DFT results

Formula; Space group; System; Functional; Spin density integrated over the atom's Voronoi cell [electrons]
diamond cubic Si; Fd-3m; interstitial C, charge -1, spin 1/2, about Cs symmetry, nucleus: Si with 1 C at 1.80 Å and 3 Si at 2.33 to 2.44 Å, 3.02 Å from the atom with the most spin; DD-PBE0 on HSE06 geometries; 0.016